Computed values

amorphous HfO2 with 6.7 OH groups/nm², I atom (bonded to Hf; accepting an H bond from O; one of 3 alike) of intact adsorbed HfI4, coverage 0.84 × 10¹⁴ cm⁻²; r²SCAN+rVV10 (remark: one small patch, and a learned potential made the glass); bond length I-Hf 2.83 Å; hydrogen-bond length from H to its acceptor (accepted from O) 2.83 Å; height above the adsorbate-free surface's top heavy atom 0.6 Å
dried non-crystalline SiO2 with strained, surface-exposed Si and free OH at an areal density of 1.4 nm⁻², I atom (in HfI4; bonded to Hf, and to Si of the surface) of reacted HfI4 (inserted into a surface Si-O bond), coverage 0.69 × 10¹⁴ cm⁻²; r²SCAN+rVV10 (remark: one small patch, and a learned potential made the glass; the surface is metastable, as it has a lower form; other products may be lower); bond length I-Hf 3.10 Å; bond length I-Si (to the surface) 2.50 Å; height above the adsorbate-free surface's top heavy atom 0.7 Å